r2SCAN with HSE06 band edges gives a N-on-Si antisite defect (N_Si) in Ca₅Si₂N₆ [No. 12] (on the 4i (0.35, 0, 0.93) site) (remark: further charges may be stable) an emission width at 300 K (hole capture at charge 0) of 0.69 eV.
r2SCAN with HSE06 band edges predicts that an O self-interstitial (Oᵢ) in Ga₄TiO₈ [No. 12] (in the growth regime where the defect forms most readily) has a formation energy with Fermi level at valence band top (charge -2) of 7.68 eV.